PBE predicts that NbSTe in F-43m has a lowest optical-branch frequency at the BZ center (negative for an imaginary mode) of 63.39 cm^-1.

PBEsol predicts that GeO2Pd in P4/mmm has a lowest optical-branch frequency at the BZ center (negative for an imaginary mode) of -300.1 cm^-1.

PBE predicts that Ge2SnTiO6 in P4/mmm has a lowest optical-branch frequency at the BZ center (negative for an imaginary mode) of -239.0 cm^-1 and a one-third of the trace of the high-frequency dielectric tensor of 8.330.

LDA gives titanium dioxide in P6222 a lowest optical-branch frequency at the BZ center (negative for an imaginary mode) of -30.68 cm^-1.

PET-OMat-S (machine-learned potential) predicts that Co3Ge2Hf3Si in P-62m has a lowest optical-branch frequency at the BZ center (negative for an imaginary mode) of 53.25 cm^-1.

PBE gives La2Sn in P63/mmc a lowest optical-branch frequency at the BZ center (negative for an imaginary mode) of 44.92 cm^-1.

PET-OMat-S (machine-learned potential) predicts that CoH6InV2 in Amm2 has a lowest optical-branch frequency at the BZ center (negative for an imaginary mode) of -488.6 cm^-1.

PET-MAD-S 1.6 (machine-learned potential) predicts that HfSi4CGe4 in R3m has a lowest optical-branch frequency at the BZ center (negative for an imaginary mode) of -39.44 cm^-1.

LDA gives ordered InSb0.75P0.25 in P-43m (+0.75% uniaxial strain along [110]) a lowest optical-branch frequency at the BZ center (negative for an imaginary mode) of 41.25 cm^-1.

PET-MAD-S 1.6 (machine-learned potential) predicts that Ga2NP in P3m1 (on the lattice of Al2NP) has a lowest optical-branch frequency at the BZ center (negative for an imaginary mode) of 102.6 cm^-1.

rVV10 gives HfS2Se2Sn in P3m1 (-0.75% uniaxial strain along [11-20]) a lowest optical-branch frequency at the BZ center (negative for an imaginary mode) of 18.98 cm^-1.

PET-OMat-S (machine-learned potential) gives CoCuSeTe in R3m a lowest optical-branch frequency at the BZ center (negative for an imaginary mode) of 73.47 cm^-1.

PW91 gives Pb2Se3Sn in P-3m1 (at 4 GPa) a lowest optical-branch frequency at the BZ center (negative for an imaginary mode) of 54.26 cm^-1.

Tersoff (force field) predicts that SiGe3 in P-4m2 has a lowest optical-branch frequency at the BZ center (negative for an imaginary mode) of 169.1 cm^-1.

r2SCAN predicts that As2Sn2Sr in R-3m has a lowest optical-branch frequency at the BZ center (negative for an imaginary mode) of 59.94 cm^-1.

SevenNet-0 (machine-learned potential) gives InGaNSb in Pmm2 (remark: doubtful: it relaxed to a cell whose proportions differ from the given one's by over 8%) a lowest optical-branch frequency at the BZ center (negative for an imaginary mode) of 42.68 cm^-1.

PBE predicts that strontium cerate in P3m1 (-1.5% biaxial strain in the (0001) plane) has a lowest optical-branch frequency at the BZ center (negative for an imaginary mode) of 107.8 cm^-1, a one-third of the trace of the high-frequency dielectric tensor of 5.650 and an orientationally averaged refractive index in the long-wavelength limit of 2.377.

MACE-MPA-0 (machine-learned potential) predicts that a two-dimensional (2D) nanosheet of hafnium triselenide has a lowest optical-branch frequency at the BZ center (negative for an imaginary mode) of 44.07 cm^-1.

PET-OMat-S (machine-learned potential) gives AuInSn2 in Fm-3m a lowest optical-branch frequency at the BZ center (negative for an imaginary mode) of 30.66 cm^-1.

r2SCAN gives luzonite Al0.25Ga0.75As a lowest optical-branch frequency at the BZ center (negative for an imaginary mode) of 81.32 cm^-1.

PBEsol predicts that AlGaInSb3 in P3m1 has a lowest optical-branch frequency at the BZ center (negative for an imaginary mode) of 33.89 cm^-1.

PBEsol predicts that CCaFKO3 in P-6m2 (-1.2% biaxial strain in the (0001) plane) has a lowest optical-branch frequency at the BZ center (negative for an imaginary mode) of 122.8 cm^-1, a one-third of the trace of the high-frequency dielectric tensor of 2.477, an orientationally averaged refractive index in the long-wavelength limit of 1.574 and a Δn (n_e − n_o) of -0.132.

PBEsol predicts that Cs2K3AgO2Te in P-4m2 has a lowest optical-branch frequency at the BZ center (negative for an imaginary mode) of 21.42 cm^-1.

r2SCAN predicts that Sn2CGe in P-4m2 has a lowest optical-branch frequency at the BZ center (negative for an imaginary mode) of 77.89 cm^-1.

LDA gives NiAs-type niobium monosulfide in P63/mmc (+3% biaxial strain in the (0001) plane) a lowest optical-branch frequency at the BZ center (negative for an imaginary mode) of 157.7 cm^-1.

PET-MAD-S 1.6 (machine-learned potential) gives NiRb2Te2 in Immm (+1.5% shear strain between [100] and [010]) a lowest optical-branch frequency at the BZ center (negative for an imaginary mode) of 43.84 cm^-1.

LDA predicts that Be2MgP2 in P-3m1 has a lowest optical-branch frequency at the BZ center (negative for an imaginary mode) of 162.5 cm^-1, a one-third of the trace of the high-frequency dielectric tensor of 9.691, an orientationally averaged refractive index in the long-wavelength limit of 3.113 and a Δn (n_e − n_o) of 0.048.

SevenNet-0 (machine-learned potential) predicts that CN2Nb2V in P-3m1 has a lowest optical-branch frequency at the BZ center (negative for an imaginary mode) of 84.49 cm^-1.

PET-OMat-S (machine-learned potential) predicts that ilmenite-type lithium niobate (-2.4% biaxial strain in the (0001) plane) has a lowest optical-branch frequency at the BZ center (negative for an imaginary mode) of 165.3 cm^-1.

PBEsol predicts that Na2MoO4 in Fd-3m (+2% biaxial strain in the (001) plane) has a lowest optical-branch frequency at the BZ center (negative for an imaginary mode) of 100.3 cm^-1, a one-third of the trace of the high-frequency dielectric tensor of 2.904, an orientationally averaged refractive index in the long-wavelength limit of 1.704 and a Δn (n_e − n_o) of -0.012. As measured, unstrained Na2MoO4 (Fd-3m) has a refractive index of 1.714.

PBEsol gives ordered Sn0.5Ge0.25Si0.25 in R3m (at 1.5 GPa) a lowest optical-branch frequency at the BZ center (negative for an imaginary mode) of 42.69 cm^-1.

PBEsol gives zinc silicon nitride in R3m a lowest optical-branch frequency at the BZ center (negative for an imaginary mode) of 164.1 cm^-1.